[GGA-PBEsol] HfZrN2 (C2/m), +0.5% biaxial strain in the (001) plane: density of states N(E) averaged over approximately E_F ± 0.4 eV = 0.311 states/eV per atom, E_strained − E_unstrained = 0.824 meV/atom, mean in-plane normal stress in the tension-positive convention = 2.486 GPa
[TM] Si9C7 (P3m1, trigonal), lattice fixed to that of Ge9C7 (remark: doubtful: a control may not isolate what it is meant to, or may not be quite as described): density of states N(E) averaged over approximately E_F ± 0.4 eV = 0.174 states/eV per atom
[HSE] Ni2CrMg5O8 (P4/mmm, tetragonal): density of states N(E) averaged over approximately E_F ± 0.4 eV = 0.061 states/eV per atom, spin polarisation of the electronic states near the Fermi level = -50.74 %, largest local spin magnetic moment μ_spin = 3.176 Bohr magnetons
[GGA-PBEsol] Ba4Sn3Ge9 (Cm), +0.8% uniaxial strain along [001]: density of states N(E) averaged over approximately E_F ± 0.4 eV = 0.429 states/eV per atom, E_strained − E_unstrained = 0.395 meV/atom, tension-positive uniaxial stress = 0.586 GPa
[r²SCAN] Ni7ZnAg2Ca2 (Pm, monoclinic): density of states N(E) averaged over approximately E_F ± 0.4 eV = 0.962 states/eV per atom
[vdW-DF-C09] WMo11 (Immm), +5.4% shear strain between [001] and [010]: density of states N(E) averaged over approximately E_F ± 0.4 eV = 0.655 states/eV per atom
[GGA-PBEsol] MgZrNi2 (Fm-3m): density of states N(E) averaged over approximately E_F ± 0.4 eV = 0.731 states/eV per atom
[BEEF-vdW] CdNi3 (I4/mmm, tetragonal), ferromagnetically ordered: density of states N(E) averaged over approximately E_F ± 0.4 eV = 1.205 states/eV per atom, spin polarisation of the electronic states near the Fermi level = -37.04 %, largest local spin magnetic moment μ_spin = 0.353 Bohr magnetons
[HSE] LaB6 (P4/mmm, tetragonal), lattice fixed to that of PuB6: density of states N(E) averaged over approximately E_F ± 0.4 eV = 0.110 states/eV per atom
[AM05] FeAlGe (Pnma): density of states N(E) averaged over approximately E_F ± 0.4 eV = 0.323 states/eV per atom, spin polarisation of the electronic states near the Fermi level = 18.24 %, largest local spin magnetic moment μ_spin = 1.120 Bohr magnetons
[TASK] AgCu2PTe4 (P1): density of states N(E) averaged over approximately E_F ± 0.4 eV = 0.401 states/eV per atom
[optB88-vdW] Pt3SnZrSe10 (P3m1, trigonal): density of states N(E) averaged over approximately E_F ± 0.4 eV = 0.190 states/eV per atom
[GGA-PBEsol] NiCu3Ru2W2 (Cmmm, orthorhombic): density of states N(E) averaged over approximately E_F ± 0.4 eV = 0.748 states/eV per atom, energy difference ΔE with respect to the Fmmm ordered configuration = -3.367 meV/atom
[GGA-PBEsol] Cu4Y2As5 (I4/mmm, tetragonal): density of states N(E) averaged over approximately E_F ± 0.4 eV = 0.302 states/eV per atom
[SCAN] MoNbSiC3 (P3m1, trigonal): density of states N(E) averaged over approximately E_F ± 0.4 eV = 0.337 states/eV per atom
[GGA-PBEsol] Ni12PtFeCo4 (P-1, triclinic), uniaxial strain ∥ [100]: +2%: density of states N(E) averaged over approximately E_F ± 0.4 eV = 1.227 states/eV per atom, spin polarisation of the electronic states near the Fermi level = -63.47 %, largest local spin magnetic moment μ_spin = 2.735 Bohr magnetons, E_strained − E_unstrained = 3.969 meV/atom, tension-positive uniaxial stress = 5.803 GPa